transition-state theory with Eckart tunneling on CCSD(T)//ωB97X-D3(BJ) predicts that the gas-phase formation of GeH₂(NH₂)₂ and H₂ from GeH₃NH₂ and NH₃ by protonolysis (remark: the same calculation in ωB97M-V missed its lab check on rates; its basis overbinds saddles with such heavy atoms, so the barrier is probably too low) has a log10 of the rate constant in cm³ molecule⁻¹ s⁻¹ (100 °C, high-pressure limit) of -39.6, a log10 of the rate constant in cm³ molecule⁻¹ s⁻¹ (200 °C, high-pressure limit) of -34.2, a log10 of the rate constant in cm³ molecule⁻¹ s⁻¹ (300 °C, high-pressure limit) of -30.6 and a log10 of the rate constant in cm³ molecule⁻¹ s⁻¹ (400 °C, high-pressure limit) of -28.0. transition-state theory with Eckart tunneling on CCSD(T)//ωB97X-D3(BJ) gives the gas-phase silylation VOCl3 + SiHCl3 → VO(SiCl3)Cl2 + HCl (remark: not checked against measurements; its basis overbinds saddles with such heavy atoms, so the barrier is probably too low) a log10 of the rate constant in cm³ molecule⁻¹ s⁻¹ (100 °C, high-pressure limit) of -38.7, a log10 of the rate constant in cm³ molecule⁻¹ s⁻¹ (200 °C, high-pressure limit) of -33.6, a log10 of the rate constant in cm³ molecule⁻¹ s⁻¹ (300 °C, high-pressure limit) of -30.2 and a log10 of the rate constant in cm³ molecule⁻¹ s⁻¹ (400 °C, high-pressure limit) of -27.9. transition-state theory with Eckart tunneling on PBE0-D3(BJ)//ωB97X-D3(BJ) gives the gas-phase ligand exchange Mo(CH2CHCH2)Cp(CO)2 + Al(CH3)2Cl → MoCpCl(CO)2 + Al(CH2CHCH2)(CH3)2 (remark: not checked against measurements; one step's saddle wasn't found in DFT) a log10 of the rate constant in cm³ molecule⁻¹ s⁻¹ (100 °C, high-pressure limit) of -33.2, a log10 of the rate constant in cm³ molecule⁻¹ s⁻¹ (200 °C, high-pressure limit) of -27.9, a log10 of the rate constant in cm³ molecule⁻¹ s⁻¹ (300 °C, high-pressure limit) of -24.8 and a log10 of the rate constant in cm³ molecule⁻¹ s⁻¹ (400 °C, high-pressure limit) of -23.2. transition-state theory with Eckart tunneling on PW6B95-D3(BJ)//ωB97X-D3(BJ) gives the gas-phase reaction MoH2Cp2 + C6H5OH → MoH2(OC6H5)Cp + CpH (second reactant: a molecular model of a phenolic hydroxyl; surface modeled: an oxidised carbon mask, or a resist) (remark: not checked against measurements; part of the path wasn't followed, so the barrier may be higher) a log10 of the rate constant in cm³ molecule⁻¹ s⁻¹ (100 °C, high-pressure limit) of -38.9, a log10 of the rate constant in cm³ molecule⁻¹ s⁻¹ (200 °C, high-pressure limit) of -34.0, a log10 of the rate constant in cm³ molecule⁻¹ s⁻¹ (300 °C, high-pressure limit) of -30.8 and a log10 of the rate constant in cm³ molecule⁻¹ s⁻¹ (400 °C, high-pressure limit) of -28.5.